Computed values

1. beta-Ga$_2$O$_3$ (No. 12), complex formed by substitutional Ge on the Ga site and substitutional Mg on the Ga site, charge +1, spin 1/2, on the Ga site with 4 O at a mean 1.84 Å and the Ga site with 6 O at a mean 2.00 Å, about C1 symmetry, nucleus: Ge with 4 O at 1.73 to 1.77 Å, part of the defect, 3.71 Å from the atom with the most spin: HSE (remark: the isotropic part lacks core polarization) ⁷³Ge hyperfine principal value A$_1$ (ordered by increasing magnitude) 0.16 MHz, principal HFCC A(⁷³Ge), intermediate in magnitude 0.30 MHz, largest-magnitude principal value of the ⁷³Ge hyperfine tensor 0.30 MHz
2. wurtzite GaN (No. 186), complex formed by substitutional Ge on the Ga site and a N-site vacancy, charge +1, spin 1/2, about C3v symmetry, nucleus: Ge with 3 N at 1.92 Å, part of the defect and with the most spin: HSE (remark: the isotropic part lacks core polarization) ⁷³Ge hyperfine principal value A$_1$ (ordered by increasing magnitude) -415 MHz, principal HFCC A(⁷³Ge), intermediate in magnitude -415 MHz, largest-magnitude principal value of the ⁷³Ge hyperfine tensor -456 MHz
3. 4H-SiC (P63mc), B on C's site next to Ge on Si's site, 4H polytype, charge +1, spin 1, on the hexagonal site of Si and the quasi-cubic site of C, about C1 symmetry, nucleus: Ge with 3 C at 1.94 to 1.96 Å and 1 B at 2.04 Å, part of the defect, 2.04 Å from the atom with the most spin: HSE (remark: the ground state is unsure; the isotropic part lacks core polarization) ⁷³Ge hyperfine principal value A$_1$ (ordered by increasing magnitude) -2.98 MHz, principal HFCC A(⁷³Ge), intermediate in magnitude 10.9 MHz, largest-magnitude principal value of the ⁷³Ge hyperfine tensor 11.0 MHz
4. zinc-blende Si$_{0.5}$Ge$_{0.5}$ (No. 216), substitutional Fe on the Si site, an ordered alloy, charge -1, spin 5/2, about Td symmetry, nucleus: Ge with 4 Si at 2.39 to 2.40 Å, 6.06 Å from the atom with the most spin, mean of 12 alike: HSE (remark: the ground state is unsure; the isotropic part lacks core polarization) ⁷³Ge hyperfine principal value A$_1$ (ordered by increasing magnitude) -1.02 MHz, principal HFCC A(⁷³Ge), intermediate in magnitude -1.05 MHz, largest-magnitude principal value of the ⁷³Ge hyperfine tensor -1.63 MHz